DFT results

Compound & Space group & System & Theory & Remark & ²⁹Si isotropic hyperfine coupling constant [MHz] & A_dip(²⁹Si) (A∥ = A_iso + 2A_dip) [MHz] \\
\hline
4H-SiC & - & Ti interstitial (Ti_i), 4H polytype, charge +1, spin 3/2, about C3v symmetry, nucleus: Si with 4 C at 1.86 to 1.97 Å and 1 Ti at 2.47 Å, 2.47 Å from the atom with the most spin, mean of 3 alike & r2SCAN on HSE06 geometries & the isotropic part lacks core polarization & 7.82 & 0.35 \\
diamond cubic Si & - & substitutional C paired with a N interstitial (C_Si–N_i), charge 0, spin 1/2, about C1 symmetry, nucleus: Si with 1 N at 1.73 Å, 1 C at 1.91 Å and 1 Si at 2.37 Å, with the most spin & DD-PBE0 on HSE06 geometries & the isotropic part lacks core polarization & -206 & -44.1 \\
α-quartz SiO2 & P3221, No. 154 & Si vacancy (V_Si), charge -3, spin 1/2, about C1 symmetry, nucleus: Si with 4 O at 1.57 to 1.66 Å, 3.75 Å from the atom with the most spin & r2SCAN on HSE06 geometries & HSE06, which gave the structure, may spread the hole too far; the isotropic part lacks core polarization & -27.1 & -4.79 \\
β-Si3N4 & - & Si-site Ge (Ge_Si), charge -1, spin 1/2, about Cs symmetry, nucleus: Si with 4 N at 1.73 to 1.74 Å, 4.51 Å from the atom with the most spin & DD-PBE0 on HSE06 geometries & this charge is never the stable one; the isotropic part lacks core polarization & -18.9 & -0.91 \\